Computed values

According to r2SCAN+rVV10, Ti2CdC MAX phase has a magnetic moment of 0.00 μB/atom.
At the r2SCAN+rVV10 level, La3MgBi5 in P6_3/mcm shows a magnetic moment of 0.00 μB/atom.
At the r²SCAN level, Cd(HCO2)(OH) in Pmn2_1 shows a magnetic moment of 0.00 μB/atom.
At the HSE06 level, pyrite-type SiP2 shows a magnetic moment of 0.00 μB/atom.
At the GGA-PBEsol level, MgZrHg6 in Fm-3m shows a magnetic moment of 0.00 μB/atom.
According to r²SCAN, sulvanite (Cu3VS4) has a magnetic moment of 0.00 μB/atom.
According to r²SCAN, ScMg3 in Fm-3m has a magnetic moment of 0.00 μB/atom.
According to r²SCAN, Tl2MoO4 in C2 has a magnetic moment of 0.00 μB/atom.